{"formula": "AlIrF6", "sg": "No. 148", "xc": "mBEEF", "ΔE_mix vs. R-3c IrF3 and R-3c AlF3 [meV/atom]": 43.35}